DFT results

- InGaBi2 intermetallic (P3m1): PET-OMAD-S (machine-learned potential) (remark: metallic, and in good metals electrons carry most of the heat; the lattice part leaves out scattering by electrons, so may be too high) lowest Γ-point phonon frequency excluding acoustic modes (imaginary reported as negative) 22.33 1/cm, isotropic average of the lattice thermal conductivity tensor at 300 K 2.491 W m⁻¹ K⁻¹, lattice thermal conductivity perpendicular to the c axis at 300 K 2.398 W m⁻¹ K⁻¹, lattice thermal conductivity in the c direction at 300 K 2.678 W m⁻¹ K⁻¹, κl,avg (300 K, no isotope scattering) 2.494 W m⁻¹ K⁻¹